[hybrid DFT (HSE06)] HfSiO4 [I41/amd], Sb on Hf's site, charge -2, spin 1/2, about D2d symmetry, nucleus: O with 1 Si at 1.65 Å and 2 Hf at 2.08 to 2.21 Å, 4.31 Å from the atom with the most spin, mean of 4 alike (remark: this charge is never the stable one): isotropic ¹⁷O hyperfine coupling a = -3.11 MHz, axial ¹⁷O hyperfine coupling b (A∥ = a + 2b) = -0.34 MHz, quadrupole coupling eQVzz/h of ¹⁷O = 3.01 MHz, field-gradient asymmetry η = 0.68, net spin on the atom (in its Voronoi cell) = 0.002 electrons, net p spin on the atom (in its PAW sphere) = 0.001 electrons
[PBEsol on HSE06 geometries] m-HfO2, Nb_Hf–H_i complex, charge +1, spin 1/2, about C1 symmetry, nucleus: O with 1 H at 1.91 Å, 1 Nb at 2.05 Å and 2 Hf at 2.08 to 2.14 Å, 2.05 Å from the atom with the most spin: isotropic ¹⁷O hyperfine coupling a = 3.56 MHz, axial ¹⁷O hyperfine coupling b (A∥ = a + 2b) = -3.84 MHz, quadrupole coupling eQVzz/h of ¹⁷O = -1.45 MHz, net spin on the atom (in its Voronoi cell) = 0.036 electrons
[DD-PBE0 on HSE06 geometries] HfZrO4 [Pc, No. 7], W_Hf–H_i complex, polar orthorhombic phase, Hf and Zr in alternate (001) planes, charge -1, spin 1, about C1 symmetry, nucleus: O with 1 W at 2.10 Å, 1 Hf at 2.14 Å and 1 Zr at 2.14 Å, 2.1 Å from the atom with the most spin: isotropic ¹⁷O hyperfine coupling a = -0.32 MHz, axial ¹⁷O hyperfine coupling b (A∥ = a + 2b) = -2.92 MHz, quadrupole coupling eQVzz/h of ¹⁷O = -2.42 MHz, net spin on the atom (in its Voronoi cell) = 0.066 electrons
[DD-PBE0 on HSE06 geometries] monoclinic ZrO2 [P21/c], N on O's site next to N on O's site, charge +3, spin 1/2, on the O site with 3 Zr at a mean 2.09 Å and the O site with 3 Zr at a mean 2.09 Å, about C1 symmetry, nucleus: O with 4 Zr at 2.05 to 2.34 Å, 3.64 Å from the atom with the most spin: isotropic ¹⁷O hyperfine coupling a = -3.91 MHz, axial ¹⁷O hyperfine coupling b (A∥ = a + 2b) = -1.88 MHz, quadrupole coupling eQVzz/h of ¹⁷O = 0.83 MHz, net spin on the atom (in its Voronoi cell) = 0.012 electrons
[DD-PBE0 on HSE06 geometries] rutile TiO2, Ni_Ti defect, charge +1, spin 1/2, about C1 symmetry, nucleus: O with 1 Ni at 1.88 Å and 2 Ti at 1.90 to 2.10 Å, 2.6 Å from the atom with the most spin (remark: this charge is never the stable one; the ground state is unsure): isotropic ¹⁷O hyperfine coupling a = -4.15 MHz, axial ¹⁷O hyperfine coupling b (A∥ = a + 2b) = -5.90 MHz, quadrupole coupling eQVzz/h of ¹⁷O = -7.28 MHz, net spin on the atom (in its Voronoi cell) = 0.028 electrons
[r2SCAN on HSE06 geometries] α-quartz GeO2, N_O–Y_Ge complex, charge +1, spin 1/2, about C1 symmetry, nucleus: O with 2 Ge at 1.79 to 1.81 Å and 1 Y at 2.81 Å, 2.85 Å from the atom with the most spin (remark: a lower, rearranged state exists; in a test radical the isotropic part was over 25% off the all-electron value): isotropic ¹⁷O hyperfine coupling a = 4.14 MHz, axial ¹⁷O hyperfine coupling b (A∥ = a + 2b) = -0.69 MHz
[PBEsol on HSE06 geometries] α-Al2O3 [R-3c], Cl on O's site next to F on O's site, charge -1, spin 1/2, about C1 symmetry, nucleus: O with 3 Al at 1.76 to 1.85 Å, 2.6 Å from the atom with the most spin (remark: this charge is never the stable one): isotropic ¹⁷O hyperfine coupling a = -56.7 MHz, axial ¹⁷O hyperfine coupling b (A∥ = a + 2b) = -6.45 MHz, quadrupole coupling eQVzz/h of ¹⁷O = 3.18 MHz, net spin on the atom (in its Voronoi cell) = 0.048 electrons
[r2SCAN on HSE06 geometries] wurtzite ZnO [P63mc, No. 186], Pt_Zn defect, charge -1, spin 1/2, about Cs symmetry, nucleus: O with 3 Zn at 1.95 Å and 1 Pt at 2.29 Å, 2.29 Å from the atom with the most spin (remark: in a test radical the isotropic part was over 25% off the all-electron value): isotropic ¹⁷O hyperfine coupling a = -113 MHz, axial ¹⁷O hyperfine coupling b (A∥ = a + 2b) = -23.6 MHz
[PBEsol on HSE06 geometries] β-Ga2O3 [C2/m], Be on Ga's site next to Be on Ga's site, charge -1, spin 1/2, on the Ga site with 4 O at a mean 1.84 Å and the Ga site with 4 O at a mean 1.84 Å, about Cs symmetry, nucleus: O with 1 Be at 1.64 Å and 2 Ga at 1.90 to 1.93 Å, 2.7 Å from the atom with the most spin, mean of 2 alike: isotropic ¹⁷O hyperfine coupling a = -1.62 MHz, axial ¹⁷O hyperfine coupling b (A∥ = a + 2b) = -7.58 MHz, quadrupole coupling eQVzz/h of ¹⁷O = 4.37 MHz, net spin on the atom (in its Voronoi cell) = 0.047 electrons
[r2SCAN on HSE06 geometries] hexagonal La2O3, N_O–H_i complex, charge +1, spin 1/2, on the O site with 6 La at a mean 2.73 Å, about C1 symmetry, nucleus: O with 4 La at 2.39 to 2.49 Å and 1 H at 2.41 Å, 3.02 Å from the atom with the most spin (remark: this charge is never the stable one; in a test radical the isotropic part was over 25% off the all-electron value): isotropic ¹⁷O hyperfine coupling a = -6.26 MHz, axial ¹⁷O hyperfine coupling b (A∥ = a + 2b) = -5.96 MHz
[r2SCAN on HSE06 geometries] rock-salt MgO, B_Mg–Sc_Mg complex, charge -1, spin 1/2, about Cs symmetry, nucleus: O with 5 Mg at 1.96 to 2.06 Å, 2.73 Å from the atom with the most spin, mean of 2 alike (remark: in a test radical the isotropic part was over 25% off the all-electron value): isotropic ¹⁷O hyperfine coupling a = -40.8 MHz, axial ¹⁷O hyperfine coupling b (A∥ = a + 2b) = -4.73 MHz
[r2SCAN on HSE06 geometries] cubic Y2O3, Hf_Y–H_i complex, charge -1, spin 1/2, on the Y site with 6 O at a mean 2.28 Å, about C1 symmetry, nucleus: O with 4 Y at 2.22 to 2.29 Å, 4.46 Å from the atom with the most spin (remark: in a test radical the isotropic part was over 25% off the all-electron value): isotropic ¹⁷O hyperfine coupling a = -16.5 MHz, axial ¹⁷O hyperfine coupling b (A∥ = a + 2b) = -3.83 MHz
[PBEsol on HSE06 geometries] tetragonal SrTiO3 [I4/mcm, No. 140], Tc_Ti defect, charge 0, spin 3/2, about C1 symmetry, nucleus: O with 2 Ti at 1.88 to 2.04 Å and 2 Sr at 2.66 to 2.70 Å, 4.4 Å from the atom with the most spin (remark: some of the distortion may be the host's own): isotropic ¹⁷O hyperfine coupling a = -0.11 MHz, axial ¹⁷O hyperfine coupling b (A∥ = a + 2b) = -0.53 MHz, quadrupole coupling eQVzz/h of ¹⁷O = -0.45 MHz, net spin on the atom (in its Voronoi cell) = 0.009 electrons
[r2SCAN on HSE06 geometries] ZrSiO4 [I41/amd], P on Si's site, charge 0, spin 1/2, about Cs symmetry, nucleus: O with 1 Si at 1.63 Å and 2 Zr at 2.09 to 2.33 Å, 2.33 Å from the atom with the most spin (remark: this charge is never the stable one; in a test radical the isotropic part was over 25% off the all-electron value): isotropic ¹⁷O hyperfine coupling a = 0.45 MHz, axial ¹⁷O hyperfine coupling b (A∥ = a + 2b) = -0.44 MHz
[PBEsol on HSE06 geometries] bixbyite In2O3 [Ia-3], Hf on In's site next to a vacancy of In, charge -1, spin 1/2, on the In site with 6 O at a mean 2.18 Å and the In site with 6 O at a mean 2.19 Å, about C1 symmetry, nucleus: O with 4 In at 2.16 to 2.22 Å, 2.66 Å from the atom with the most spin (remark: this charge is never the stable one): isotropic ¹⁷O hyperfine coupling a = -1.43 MHz, axial ¹⁷O hyperfine coupling b (A∥ = a + 2b) = -14.2 MHz, net spin on the atom (in its Voronoi cell) = 0.087 electrons